[r2SCAN on HSE06 geometries] wurtzite AlN (P63mc), Sb on N's site, charge -1, spin 1/2, about Cs symmetry, nucleus: N with 4 Al at 1.86 to 1.92 Å, 1.92 Å from the atom with the most spin, mean of 2 alike (remark: in a test radical the isotropic part was over 25% off the all-electron value): ¹⁴N isotropic hyperfine coupling constant = 38.1 MHz, ¹⁴N dipolar HFCC A_dip (A∥ = A_iso + 2A_dip) = 2.20 MHz
[HSE06] GaN (gallium nitride), substitutional scandium on the gallium site adjacent to substitutional zinc on the gallium site, charge 0, spin 1/2, about Cs symmetry, nucleus: N with 3 Ga at 1.95 Å and 1 Zn at 2.22 Å, with the most spin: ¹⁴N isotropic hyperfine coupling constant = 22.5 MHz, ¹⁴N dipolar HFCC A_dip (A∥ = A_iso + 2A_dip) = 27.6 MHz, ¹⁴N quadrupole coupling constant e²qQ/h = 3.86 MHz, quadrupolar asymmetry parameter ηQ = 0.01, Voronoi spin population of the atom = 0.575 electrons, s contribution to the site's PAW-sphere spin magnetisation = 0.015 electrons
[DD-PBE0 on HSE06 geometries] BN (F-43m), O on N's site next to S on N's site, charge +1, spin 1/2, about Cs symmetry, nucleus: N with 4 B at 1.53 to 1.58 Å, 4.0 Å from the atom with the most spin (remark: this charge is never the stable one): ¹⁴N isotropic hyperfine coupling constant = 11.4 MHz, ¹⁴N dipolar HFCC A_dip (A∥ = A_iso + 2A_dip) = 0.56 MHz, Voronoi spin population of the atom = 0.013 electrons
[HSE06] beta-silicon nitride, substitutional vanadium on the silicon site, charge -2, spin 3/2, about Cs symmetry, nucleus: N with 2 Si at 1.63 to 1.65 Å and 1 V at 1.98 Å, 1.98 Å from the atom with the most spin, mean of 2 alike: ¹⁴N isotropic hyperfine coupling constant = -3.21 MHz, ¹⁴N dipolar HFCC A_dip (A∥ = A_iso + 2A_dip) = 0.29 MHz, ¹⁴N quadrupole coupling constant e²qQ/h = 1.33 MHz, quadrupolar asymmetry parameter ηQ = 0.24, Voronoi spin population of the atom = 0.053 electrons, s contribution to the site's PAW-sphere spin magnetisation = -0.003 electrons